According to HSE06, InGa3N3As in Cm, no. 8 has a calculated E_gap of 0.00 eV.
At the PBEsol level, a (10-10) slab of Y2ZrN3 in P-3m1, no. 164 (11.6-Å-thick slab) shows an electronic density of states near the Fermi level (within about 0.2 eV) of 0.291 states/eV per atom.
At the PET-MAD-S 1.6 (machine-learned potential) level, Cd2Hg3SeTe4 in C2, no. 5 shows an arithmetic mean of the Voigt and Reuss shear moduli of 12.48 GPa, a polycrystalline Young's modulus (Hill) of 33.92 GPa, an ω_max(Γ) of the simulation cell of 169.3 cm^-1, a ΔH_mix relative to Cd5SeTe4 (I-4) and Hg5SeTe4 (I-4) of -1.832 meV per atom, a Poisson's ratio (Hill) of 0.358 and a longitudinal sound speed in the polycrystalline material of 2.865 km s⁻¹.
According to MACE-MPA-0 (machine-learned potential), neutral N in an interstitial position in Nb2Ti3C5 in R-3m, no. 166 (relative to the pure elements, supercell of 40 atoms) has a formation enthalpy of 2.33 eV.
According to PBEsol, In2Ga6N7Sb in Pm has a lattice parameter a of 5.297 angstrom, a lattice constant b of 3.214 angstrom and a c-axis lattice parameter of 13.50 angstrom.
At the PET-OMat-S (machine-learned potential) level, Y6CoSb2 in P-62m shows a formation energy per atom of -0.61 eV/atom.
According to LDA, neutral antisite Al on the P sublattice (site 1 of 3) in Ga6Al2P3As5 in Pm, no. 6 (32-site supercell) has a calculated largest spacing between adjacent energy levels near the Fermi level of 0.238 eV and a calculated energy separation between the highest filled and lowest empty states of 0.000 eV.
At the PBEsol level, the (010) surface of RbVO3 in Pbcm (5.7 Å film) shows an electron affinity (EA) of 3.17 eV.
According to LDA, the (110) surface of VRuCoGa in F-43m (6.2 Å film) (remark: doubtful: it includes the strain energy of another functional's geometry) has a specific surface energy of 2.41 J m⁻².
According to rev-vdW-DF2, VSn2Se6 in P-31m has a calculated E_gap of 0.00 eV.
According to TM, the (10-10) surface of Sr2RhGa6 in P-3m1 (20.8 Å film) (remark: doubtful: it includes the strain energy of another functional's geometry) has a specific surface energy of 0.75 J m⁻².
According to HSE12s, a (10-10) slab of Ti3Nb3Ge2Si in P-62m, no. 189 (5.9-Å-thick slab) (remark: doubtful: it includes the strain energy of another functional's geometry) has a specific surface energy of 2.56 J m⁻².